compound  space group  theory  result
BaPtAgIn  R3m  r²SCAN  number of 5p electrons per barium atom in filled states 6.0; Ba 5p-band center vs. EF (occupied states) -14.00 eV; number of 5d electrons per platinum atom in filled states 9.3; Pt 5d-band center vs. EF (occupied states) -2.88 eV; number of 4d electrons per silver atom in filled states 9.8; Ag 4d-band center vs. EF (occupied states) -5.19 eV
LaMgAgZn  F-43m  r²SCAN  number of 3d electrons per zinc atom in filled states 10; Zn 3d-band center vs. EF (occupied states) -7.18 eV
green phase BaLu2CuO5  -  r²SCAN+U  number of 5p electrons per barium atom in filled states 5.9; VBM-referenced center of mass of the occupied Ba 5p partial DOS -11.01 eV; number of 5d electrons per lutetium atom in filled states 1.3; VBM-referenced center of mass of the occupied Lu 5d partial DOS -2.94 eV; number of 4f electrons per lutetium atom in filled states 14; VBM-referenced center of mass of the occupied Lu 4f partial DOS -2.07 eV
Y8Zn2In  C2/m  r²SCAN  number of 5p electrons per indium atom in filled states 2.7; In 5p-band center vs. EF (occupied states) -1.64 eV
ZnGa3Al4  Pmna  r²SCAN  number of 3p electrons per aluminum atom in filled states 2.0; Al 3p-band center vs. EF (occupied states) -4.82 eV
Mn3Pd12Ga  P4/mmm  r²SCAN  number of 4p electrons per gallium atom in filled states 2.0; Ga 4p-band center vs. EF (occupied states) -3.90 eV
Sr6SbP2I3  C2/m  r²SCAN+rVV10  number of 5s electrons per antimony atom in filled states 1.7; VBM-referenced center of mass of the occupied Sb 5s partial DOS -7.40 eV; number of 5p electrons per antimony atom in filled states 5.0; VBM-referenced center of mass of the occupied Sb 5p partial DOS -0.39 eV; number of 3p electrons per phosphorus atom in filled states 5.0; VBM-referenced center of mass of the occupied P 3p partial DOS -0.72 eV
La2ScCu3Ge4  P-4m2  r²SCAN  number of 5d electrons per lanthanum atom in filled states 2.1; La 5d-band center vs. EF (occupied states) -2.74 eV; number of 4f electrons per lanthanum atom in filled states 0.2; La 4f-band center vs. EF (occupied states) -1.75 eV; number of 3d electrons per scandium atom in filled states 1.8; Sc 3d-band center vs. EF (occupied states) -1.86 eV
Pb3O2(SO4)  Cmcm  r²SCAN+rVV10  number of 6s electrons per lead atom in filled states 1.8; VBM-referenced center of mass of the occupied Pb 6s partial DOS -5.71 eV; number of 6p electrons per lead atom in filled states 1.0; VBM-referenced center of mass of the occupied Pb 6p partial DOS -2.97 eV; number of 3p electrons per sulfur atom in filled states 1.2; VBM-referenced center of mass of the occupied S 3p partial DOS -7.06 eV
C12H18Au2CuN6  P21  r²SCAN+rVV10  number of 3d electrons per copper atom in filled states 9.3; VBM-referenced center of mass of the occupied Cu 3d partial DOS -2.14 eV; number of 5d electrons per gold atom in filled states 9.5; VBM-referenced center of mass of the occupied Au 5d partial DOS -2.89 eV; number of 2p electrons per carbon atom in filled states 2.9; VBM-referenced center of mass of the occupied C 2p partial DOS -4.58 eV
Sr4AuGa  C2/c  r²SCAN  number of 5d electrons per gold atom in filled states 9.9; Au 5d-band center vs. EF (occupied states) -4.72 eV; number of 4s electrons per gallium atom in filled states 1.7; Ga 4s-band center vs. EF (occupied states) -5.65 eV; number of 4p electrons per gallium atom in filled states 3.5; Ga 4p-band center vs. EF (occupied states) -0.91 eV
Rb3Bi2InS6  C2/m  r²SCAN+rVV10  number of 4p electrons per rubidium atom in filled states 6.0; VBM-referenced center of mass of the occupied Rb 4p partial DOS -10.58 eV; number of 6s electrons per bismuth atom in filled states 2.0; VBM-referenced center of mass of the occupied Bi 6s partial DOS -9.47 eV; number of 6p electrons per bismuth atom in filled states 2.1; number of 5s electrons per indium atom in filled states 0.9
Rb2Li2ThO4  C2/m  r²SCAN  number of 4p electrons per rubidium atom in filled states 5.9; VBM-referenced center of mass of the occupied Rb 4p partial DOS -10.38 eV; number of 6d electrons per thorium atom in filled states 1.5; VBM-referenced center of mass of the occupied Th 6d partial DOS -2.08 eV; number of 5f electrons per thorium atom in filled states 0.7; VBM-referenced center of mass of the occupied Th 5f partial DOS -0.97 eV
LaLuO2  R-3m  r²SCAN  number of 4f electrons per lutetium atom in filled states 14; Lu 4f-band center vs. EF (occupied states) -5.79 eV; number of 2p electrons per oxygen atom in filled states 4.8; O 2p-band center vs. EF (occupied states) -6.32 eV
CrTa2O5N  Pmn21  r²SCAN+U  number of 2p electrons per nitrogen atom in filled states 4.1; VBM-referenced center of mass of the occupied N 2p partial DOS -2.27 eV
RbK3Tl4Cl8  R-3m  r²SCAN+rVV10  number of 6p electrons per thallium atom in filled states 0.7; number of 3p electrons per chlorine atom in filled states 5.6; VBM-referenced center of mass of the occupied Cl 3p partial DOS -1.59 eV